wurtzite aluminium nitride (space group P63mc), O-Ti pair (O_N–Ti_Al), charge -1, spin 3/2, about C1 symmetry, nucleus: Al with 4 N at 1.81 to 1.90 Å, 3.2 Å from the atom with the most spin | HSE06 (remark: the isotropic part lacks core polarization) | isotropic ²⁷Al hyperfine coupling a 12.4 MHz | axial ²⁷Al hyperfine coupling b (A∥ = a + 2b) 0.78 MHz
α-aluminum(III) oxide (space group R-3c), Rh at an interstitial site (Rh_i), charge 0, spin 1/2, about C1 symmetry, nucleus: Al with 5 O at 1.80 to 1.98 Å, 2.42 Å from the atom with the most spin | HSE06 (remark: the isotropic part lacks core polarization) | isotropic ²⁷Al hyperfine coupling a -20.5 MHz | axial ²⁷Al hyperfine coupling b (A∥ = a + 2b) 0.53 MHz